Simulation summary

amorphous In-Ga oxide (In:Ga = 3:1), O atom (bonded to 4 In at 2.13 to 2.19 Å), defect-free, quenched sample 3 by HSE06 on r2SCAN geometries (remark: such values missed their lab check; a learned potential made the glass) => NQCC C_Q for ¹⁷O -1.53 MHz
LaPd2Si2 (space group No. 139) by DFT (PBEsol) (remark: not checked against measurements) => Fermi surface area (both spin channels included) 25.8 Å⁻², average Fermi velocity 6.22 ×10⁵ m/s, DOS at EF 0.505 states/(eV atom)
amorphous In2O3, O atom (bonded to 4 In; 3.35 Å from the defect) at interstitial H (charge +1; as a hydroxyl; nearest metals In at 2.6 Å, In at 2.8 Å, In at 2.9 Å, In at 3.2 Å and In at 3.3 Å) by r2SCAN meta-GGA (remark: such values missed their lab check; a learned potential made the glass) => NQCC C_Q for ¹⁷O 1.89 MHz, quadrupole asymmetry parameter η 0.87
an N vacancy in a stack of monoclinic HfO2(010) between TiN(001) electrodes with 3.7 more O per nm², in the electrode's outer plane at interface 1, at a site bonded to 5 Ti, 9.4×10¹³ per cm² by LAK (remark: one site in one model; not checked against measurements) => formation energy with the electron reservoir at the electrode Fermi level and N2 molecules as the atomic reservoir 2.69 eV
amorphous oxide with a metal composition of In:Ga:Zn = 2:1:2, O atom (bonded to 1 Ga and 2 Zn; 3.18 Å from the defect) at an O vacancy (charge 0; the missing O was bonded to 2 In and 2 Zn; nearest metals Zn at 1.8 Å, In at 1.9 Å, Zn at 2.2 Å, In at 2.5 Å and In at 2.9 Å) by HSE06 on r2SCAN geometries (remark: such values missed their lab check; a learned potential made the glass; it may ionize in a larger cell) => NQCC C_Q for ¹⁷O 4.48 MHz
NH2 adsorbed on Ru(0001) precovered with 1.3 dmpd per nm², 1.59 nm² cell, dmpd: 2,4-dimethylpentadienyl by RPBE//rev-vdW-DF2 (remark: the same calculation in rev-vdW-DF2 missed its lab check on clean surfaces) => formation energy w.r.t. NH3(g) + H2(g) -0.06 eV
germanium Ge-Ge bond oxidation (aqueous, oxidizer H2O2, cluster model GeH(GeH3)2-GeH3), one-step oxidation pathway at c_etchant = 1 M, model with 3 additional explicit H₂O by PBE0-D3(BJ)/SMD//B3LYP-D4 (remark: this method missed its lab check) => complexation free energy at 25 °C (reactant complex minus separated reactants) 25.4 kJ/mol, Gibbs energy of the transition state relative to the separated reactants (2 Ge-O bonds form, Ge-Ge breaks, O-O breaks and 4 H transfers, 25 °C) 151.3 kJ/mol, ΔG of the product complex vs. separated reactants (25 °C) -308.3 kJ/mol
amorphous Si2N2O with 1.7 NH2, 3.4 OH and 3.4 NH per nm², reaction O-H* + HfCp(NMe2)3 → O-Hf(NMe2)3* + CpH (HfCp(NMe2)3 = (cyclopentadienyl)tris(dimethylamido)hafnium), 1.18 nm² cell by ωB97M-V//r2SCAN+rVV10 (remark: not checked against measurements; its edge-sharing tetrahedra may be unusually reactive; one patch of a glass that a learned potential made; the slab has a lower form) => ΔE_rxn (separated reactants → separated products) -0.70 eV
Ni diffusion along the Σ3 (111)[1-10] symmetric tilt grain boundary in bcc W by RPBE (remark: the same calculation in r2SCAN missed its lab check) => relative energy of substitutional Ni, referenced to the most stable Ni state there 0.18 eV, energy of the Ni interstitial/interstitialcy relative to the lowest-energy Ni configuration there 0.00 eV
Ge (space group P63/mmc), slip by [0001] on (10-10), between atomic planes 2.31 Å apart by r2SCAN meta-GGA (remark: not checked against measurements) => unstable stacking fault energy γ_usf with relaxation only normal to the slip plane 1260 mJ/m², fractional slip displacement at the energy maximum, relaxed only along the plane normal 0.23, τ_max (relaxed only along the normal) 12.78 GPa
dissociation of adsorbed CH3C(CH2)NCCHN into adsorbed CH3C(CH)NCCHN and H on the Al/Co-terminated CoAl(110) surface by harmonic transition-state theory on r2SCAN+rVV10//rev-vdW-DF2 (remark: the same calculation in rev-vdW-DF2 missed its lab check on barriers; the slab's lower magnetic state isn't used) => log10 of the forward rate constant in s⁻¹ at 200 °C 11.7, log10 of the forward rate constant in s⁻¹ at 300 °C 12.0, log10 of the forward rate constant in s⁻¹ at 400 °C 12.2
gas-phase ion-pair formation e⁻ + AlH2(NHMe) → AlH(NHMe)⁺ + H⁻ + e⁻ by r2SCAN-D4//ωB97X-D3(BJ) (remark: not checked against measurements) => thermodynamic threshold energy at 0 K 9.70 eV